Simulation summary

Ge-Ge bond cleavage by aqueous HF in the GeH(SiH$_{3}$)$_{2}$-GeH$_{3}$ cluster model of SiGe, 3 further explicit waters, etchant at 1 mol/L, direct path with no adduct by ωB97M-V/C-PCM//B3LYP-D4 (remark: this method missed its lab check; ωB97M-V's barriers for Ge and SiGe are far above those from measured etch rates) → Δ‡G at 25 °C (greatest increase from the reactants or any preceding local minimum) 178.4 kJ/mol, log10 of the per-bond transition state theory rate in s⁻¹ at 25 °C in 1 M etchant -18.5
silicon-rich hydrogenated amorphous silicon nitride (SiN:H) with 13% H (modelled as Si52N56H16), reaction Si-N + HF → Si-F + H-N of one molecule with one Si-N bond, at one 1.75 Å bond picked as typical, with the attacked Si bonded to 1 H and 3 N, and the leaving N to 3 Si at angles of 108° and 125° to the bond by PBE0-D3(BJ) on r2SCAN+rVV10 geometries (remark: the glass is a bond-switching model; the attacked bond doesn't fully break) → calculated Γ-point band gap of the cell at the transition state 3.96 eV, calculated band gap E$_{g}$ of the simulation cell (Γ point, product) 3.93 eV
free-standing (100) slab of antipolar orthorhombic (Pbca) HfO$_{2}$ with 3 cation layers, indexed on a 10.0 × 5.2 × 5.0 Å cell, bare by r2SCAN on r2SCAN+rVV10 geometries (remark: not checked against measurements; it may have no barrier to the lower form; only metastable) → surface formation energy (mean of both faces) 2.43 J/m2, relative energy ΔE referenced to monoclinic P21/c bulk 1371.4 meV per cation, magnitude of the vacuum-level offset between the two faces 0.25 eV
SiClCH₃* ⟶ SiCH₃* + Cl* at the Si-terminated (011) facet of RhSi (MnP structure type, lattice constants b < a < c) by r2SCAN+rVV10//rev-vdW-DF2 (remark: the same calculation in rev-vdW-DF2 missed its lab check) → activation energy from the adsorbed reactant 0.25 eV
gaseous IrH⁺, quartet, cation of: iridium monohydride by PBE0-D3(BJ)//ωB97X-D3(BJ) (remark: the doublet is spin-contaminated, so the true gap may differ much) → ΔE$_{elec}$ (doublet − quartet) 0.44 eV
F–H bond scission in adsorbed HF on Mo(110) with a F precoverage of 7.1 × 10^14 cm⁻², 1.12 nm² cell by optB88-vdW//rev-vdW-DF2 (remark: the same calculation in rev-vdW-DF2 missed its lab check on clean surfaces' barriers; the layer rearranges into a higher form than its reference, and a lower one may exist; an adsorbed state may be short-lived) → activation energy from the adsorbed reactant 0.54 eV
the reaction SiH(CH3)3* → SiH(CH3)2* + CH3* on Ru(0001) precovered with 11.8 Si per nm², 1.02 nm² cell by r2SCAN+rVV10//rev-vdW-DF2 (remark: the same calculation in rev-vdW-DF2 missed its lab check on clean surfaces' barriers; the barrier may be too high, as the path starts above the reactants' lowest state; counts from the reactant's rearranged layer; the top may be too high, as its layer is in a higher form than the reactant's) → E$_{TS}$ − E(gas-phase reactant) 0.79 eV
underdense amorphous InGaZnO$_{4}$ of density 5.53 g/cm³, O atom (bonded to 1 In, 1 Ga and 2 Zn; 2.71 Å from the defect) at an O vacancy holding one H (charge +1; as H on metal; the missing O was bonded to 1 Ga and 3 Zn; nearest metals Ga at 1.9 Å, Zn at 2.1 Å, Zn at 2.7 Å, Zn at 3.3 Å and Zn at 3.4 Å) by DFT-r2SCAN (remark: such values missed their lab check; a learned potential made the glass) → ¹⁷O C_Q 2.73 MHz, quadrupole asymmetry parameter η 0.47
rutile cell of 16 TiO$_{2}$ formula units with 2 Ti replaced with Nd and 1 O atom removed, lowest arrangement found, stress-free, space group P1, the ideal rutile cell's axes a ≤ b by DFT-PBEsol (remark: the same calculation in r2SCAN+rVV10 missed its lab check; the rutile cell is partly reconstructed; the rutile cell can't hold a distortion that may lower it; the cell is polar, so this may be a frozen ferroelectric's response; undoped rutile TiO2 comes out much too soft) → a-axis soft-mode frequency 198 cm-1, wavenumber of the soft transverse optical phonon polarised along b 205 cm-1, soft-mode wavenumber along c 64 cm-1, soft-mode share of the a-axis lattice permittivity 0.13, soft-mode dielectric strength normalised to the sum over all polar phonons (E ∥ b) 0.12, relative contribution of the soft mode to the lattice dielectric constant along c 0.15
4H-SiC (P6$_{3}$mc, no. 186), carbon-chlorine pair (C$_{\mathrm{Si}}$–Cl$_{\mathrm{C}}$), 4H polytype, charge +3, Cs symmetry by RPBE at r2SCAN's lattice → average distance between the defect C atom and 3 neighboring C atoms 1.528 Å
non-crystalline In–Ga–Zn oxide with [In]:[Ga]:[Zn] = 1:3:2, O atom (bonded to 3 Ga; 3.86 Å from the defect) at interstitial H (charge +1; as a hydroxyl; nearest metals Ga at 2.3 Å, Zn at 2.7 Å, In at 2.7 Å, Ga at 2.9 Å and In at 2.9 Å) by HSE06 on r2SCAN geometries (remark: such values missed their lab check; a learned potential made the glass) → ¹⁷O C_Q 6.70 MHz
Ge (Fd-3m), in biaxial tension in (100), equal strains in the plane, free along its normal by DFT-PBEsol → true stress averaged over the two in-plane directions at ε$_{biax}$ = 16% 7.98 GPa
α-Al2O3 (R-3c), C on O's site next to C on O's site, charge -2, C1 symmetry, local vibrational mode: the highest of 2 found about its light atoms, shared by the defect's C and C by DFT-r2SCAN → fraction of the mode's kinetic energy on the defect C atom that is farther from its nearest Al 0.57, mode kinetic energy fraction on the defect C with the shorter nearest-neighbor C–Al distance 0.20, squared amplitude of the normalised mass-weighted eigenvector on one Al atom at a distance of 1.86 Å from the defect C 0.08, squared amplitude of the normalised mass-weighted eigenvector on one Al atom at a distance of 1.88 Å from the defect C 0.06, angle between the c axis and the displacement of the defect C atom farther from its nearest Al 52 °
the Lu adatom on Al-terminated L12 Al3Lu(110), ideal cut, lowest-energy termination by RPBE (remark: the same calculation in r2SCAN missed its lab check on pure metals' adatoms; its lowest form is Lu on Al's site plus Al adatom; a lower path may exist; this ideal face wouldn't be stable in equilibrium) → migration barrier parallel to [001] 0.90 eV, ΔE$_{f}$ + ΔE$_{m}$ for diffusive transport along [001], stoichiometric crystal at 300 °C 1.57 eV, height of the saddle point above the unreconstructed defect for motion along [001] 0.87 eV
AlCl₃ adsorbed on hydroxylated monoclinic ZrO₂(1̄11) with 4.5 × 10¹⁴ bridging OH per cm², coverage 0.75 × 10¹⁴ cm⁻², molecular state by r2SCAN+rVV10 (remark: not checked against measurements; a bond of the surface opens) → adsorption energy referenced to half a gas-phase Al$_{2}$Cl$_{6}$ molecule -3.00 eV
bare (110) face of tungsten, WOCl4 adsorbed on a full inhibitor layer of butanethiol (bound by BuSH → C4H9* + S* + ½ H2; 2.7 per nm²), less one molecule per cell,, 1.48 nm² cell by transition-state theory on r2SCAN+rVV10 (remark: not checked against measurements; with estimated vibrations) → Arrhenius activation energy E$_{a}$,des for desorption of the intact molecule, T = 400 °C 3.83 eV, log10(ν$_{des}$ / s⁻¹) for desorption of the intact molecule at 400 °C 17.7, log10 k$_{des}$ (k$_{des}$ in s⁻¹) for desorption of the intact molecule at 250 °C -19.2, log10 k$_{des}$ (k$_{des}$ in s⁻¹) for desorption of the intact molecule at 400 °C -11.0, log10 k$_{des}$ (k$_{des}$ in s⁻¹) for desorption of the intact molecule at 550 °C -5.8